According to BEEF-vdW on rescaled rev-vdW-DF2 geometries, the CoSi(100) slab with one Sb atom substituted at the Si site 0.6 Å below its Co/Si-terminated surface (Sb displaced from the lattice site after relaxation) (remark: the same calculation in rev-vdW-DF2 missed its lab check on pure metals; the clean slab may be magnetic) has a substitutional incorporation energy (Sb source: gaseous SbH3 minus 3/2 H2, Si sink: crystalline Si) of -0.62 eV.